## Y6C3SeS2 (No. 12)
DFT (r2SCAN) results
C46: -4.1 GPa

## C15H10F2O (P-1)
r²SCAN+rVV10 results
C11: 21.3 GPa
C12: 9.7 GPa
C13: 10.8 GPa
C22: 15.4 GPa
C23: 4.5 GPa
C33: 33.0 GPa

## Pd3Si (Pnma)
DFT (r2SCAN) results
C44: 63.6 GPa
C55: 54.2 GPa
C66: 69.0 GPa

## BaPtP (No. 14)
r²SCAN+rVV10 results
C46: -23.6 GPa

## C9H11BO4 (No. 2)
r²SCAN+rVV10 results
C24: -10.9 GPa
C25: 5.8 GPa
C26: -2.1 GPa
C34: -6.9 GPa
C35: 3.2 GPa
C36: -4.2 GPa

## SrFe2As2 (I4/mmm)
DFT (r2SCAN) results
C11: 125 GPa
C12: 32.0 GPa
C13: 40.2 GPa
C33: 84.1 GPa
C44: 25.9 GPa
C66: 44.2 GPa

## Sr2Ag2In3 (No. 12)
DFT (r2SCAN) results
C46: -1.0 GPa

## SrCuAl2 (Cmcm)
DFT (r2SCAN) results
C44: 28.7 GPa
C55: 62.7 GPa
C66: 28.6 GPa

## Sr2SnS4 (No. 62)
r²SCAN+rVV10 results
C44: 16.2 GPa
C55: 17.0 GPa
C66: 12.4 GPa

## BaLaCuO3 (No. 63)
DFT (r2SCAN) results
remark: elastically unstable
C44: -8.5 GPa
C55: 26.5 GPa
C66: 19.9 GPa

## SbP5 (No. 8)
r²SCAN+rVV10 results
C44: 6.2 GPa
C55: 9.9 GPa
C66: 46.6 GPa
C15: 2.3 GPa
C25: 7.1 GPa
C35: -3.5 GPa

## Hf5TiIn4 (P4/mmm)
DFT (r2SCAN) results
C11: 195 GPa
C12: 55.8 GPa
C13: 76.1 GPa
C33: 160 GPa
C44: 81.0 GPa
C66: 23.3 GPa

## C30H24CoN4O8 (No. 2)
r²SCAN+rVV10 results
C45: -12.4 GPa
C46: -3.7 GPa
C56: -1.3 GPa

## Pr9Ga4 (No. 87)
DFT (r2SCAN) results
C11: 66.8 GPa
C12: 43.4 GPa
C13: 27.7 GPa
C33: 70.2 GPa
C44: 24.4 GPa
C66: 29.8 GPa

## BaCaPd2Zn2 (P-3m1)
DFT (r2SCAN) results
C11: 96.3 GPa
C12: 54.6 GPa
C13: 42.7 GPa
C33: 50.9 GPa
C44: 23.0 GPa
C14: 1.5 GPa

## Ti3Cu4Al2 (No. 164)
DFT (r2SCAN) results
C11: 250 GPa
C12: 99.0 GPa
C13: 67.7 GPa
C33: 288 GPa
C44: 53.6 GPa
C14: -28.9 GPa

## Nb5Sb4 (No. 87)
DFT (r2SCAN) results
C11: 139 GPa
C12: 107 GPa
C13: 59.9 GPa
C33: 172 GPa
C44: 78.6 GPa
C66: 69.1 GPa

## Pd7GaGe2 (No. 139)
DFT (r2SCAN) results
C11: 217 GPa
C12: 145 GPa
C13: 131 GPa
C33: 221 GPa
C44: 53.1 GPa
C66: 75.3 GPa

## Sc4Ge2N (No. 139)
DFT (r2SCAN) results
C11: 224 GPa
C12: 37.2 GPa
C13: 58.4 GPa
C33: 192 GPa
C44: 46.9 GPa
C66: 72.3 GPa

## La2Ru2Zn3 (No. 12)
DFT (r2SCAN) results
C46: -6.5 GPa

## MnSb2Se4 (No. 12)
r²SCAN+rVV10 results
C11: 57.3 GPa
C12: 29.1 GPa
C13: 15.0 GPa
C22: 85.1 GPa
C23: 16.4 GPa
C33: 29.4 GPa

## Se (No. 9)
r²SCAN+rVV10 results
C44: 2.5 GPa
C55: 4.0 GPa
C66: 3.9 GPa
C15: 0.2 GPa
C25: 1.6 GPa
C35: -3.7 GPa

## Ti2SnO6 (No. 162)
DFT (r2SCAN) results
C11: 405 GPa
C12: 158 GPa
C13: 150 GPa
C33: 295 GPa
C44: 132 GPa
C15: -5.6 GPa

## MgZrCoRh (F-43m)
DFT (r2SCAN) results
C11: 194 GPa
C12: 99.1 GPa
C44: 69.6 GPa